{"formula": "trigonal Hf2TiPt9", "sg": "P-3m1, No. 164", "case": "biaxially strained by -2.25% in the (0001) plane", "xc": "HISS", "density of states within about 0.4 eV of the Fermi energy [states/eV per atom]": 0.236, "strain energy [meV per atom]": 27.46, "average in-plane stress (tensile positive) [GPa]": -13.49}
{"formula": "monoclinic Pd4Ag", "sg": "C2/m, No. 12", "xc": "GAM", "density of states within about 0.4 eV of the Fermi energy [states/eV per atom]": 1.627}
{"formula": "orthorhombic BaPtSbGe2", "sg": "Fmm2, No. 42", "xc": "LAK", "density of states within about 0.4 eV of the Fermi energy [states/eV per atom]": 0.257}
{"formula": "tetragonal Hf5ScRu4Ga2", "sg": "I4/mmm, No. 139", "xc": "r2SCAN+D3(BJ)", "density of states within about 0.4 eV of the Fermi energy [states/eV per atom]": 0.461, "mixing enthalpy with respect to P4/mmm Sc3Ru2Ga and P4/mmm Hf3Ru2Ga [meV per atom]": -18.46}
{"formula": "orthorhombic Mn4Zn3GaSi4", "sg": "Amm2, No. 38", "case": "fixed Mn4Zn3GaGe4 cell", "xc": "DFT (PBEsol)", "density of states within about 0.4 eV of the Fermi energy [states/eV per atom]": 0.476, "degree of spin polarisation around EF [%]": -20.66, "highest spin moment of any atom [Bohr magnetons]": 2.025}
{"formula": "tetragonal Mn2FeAl", "sg": "P4/mmm, No. 123", "xc": "DFT-LDA", "density of states within about 0.4 eV of the Fermi energy [states/eV per atom]": 1.156, "degree of spin polarisation around EF [%]": -0.11, "highest spin moment of any atom [Bohr magnetons]": 1.726}
{"formula": "TaGeAs", "sg": "P3212", "xc": "DFT (PBEsol)", "density of states within about 0.4 eV of the Fermi energy [states/eV per atom]": 0.432, "G_VRH [GPa]": 82.75, "polycrystalline Young's modulus (Hill) [GPa]": 211.5, "highest zone-center phonon frequency of the computed cell [cm^-1]": 237.1, "mixing enthalpy with respect to P6222 TaGe2 and P6222 TaAs2 [meV per atom]": 6.392, "polycrystalline Poisson's ratio ν (Hill average)": 0.278}
{"formula": "monoclinic Fe2Co", "sg": "C2/m, No. 12", "xc": "DFT (PBEsol)", "density of states within about 0.4 eV of the Fermi energy [states/eV per atom]": 0.697, "degree of spin polarisation around EF [%]": -27.64, "highest spin moment of any atom [Bohr magnetons]": 2.608}